Computed values

Formula & Symmetry & Method & Result \\
\hline
B$_4$O$_3$N$_2$ & Fdd2 & DFT (r2SCAN) & calculated density 2.20 g/cm³; ΔE vs. competing phases 35 meV/atom; atomisation energy per atom 6.75 eV per atom \\
Mo$_3$O$_5$ & C2/c & r2SCAN+U & calculated density 6.49 g/cm³; ΔE vs. competing phases 50 meV/atom \\
Cd2TiF6 & R-3 & r2SCAN+U & calculated density 3.69 g/cm³; ΔE vs. competing phases 61 meV/atom \\
KNa$_{13}$LaTcSi$_4$O$_{20}$ & P1 & DFT (r2SCAN) & calculated density 3.09 g/cm³; ΔE vs. competing phases 63 meV/atom; atomisation energy per atom 4.81 eV per atom \\